DFT results

* Ni3CuIn2 (P-6m2), at 12 GPa: DFT-PBEsol volume per atom 12.8 Å³/atom
* ZrNbSi₂ (Pmc2₁): DFT-PBE volume per atom 16.6 Å³/atom
* Al₃PAs₂ (Imm2): DFT (LDA) volume per atom 21.5 Å³/atom
* ZnPtO₃ (Cmcm): DFT-PBE volume per atom 10.8 Å³/atom
* WTiO4 (Pmmm), +1.5% biaxial strain in the (100) plane: DFT-r2SCAN volume per atom 11.1 Å³/atom
* Ba₂FeTaO₆ (P4/mmm): DFT-PBE (remark: not the ground state) volume per atom 13.9 Å³/atom
* ZrNbTi₂Si₄ (Pmm2): DFT-PBEsol volume per atom 15.3 Å³/atom
* Co₄GeTi (P-6m2), pressurized to 5 GPa: DFT-PBE volume per atom 11.5 Å³/atom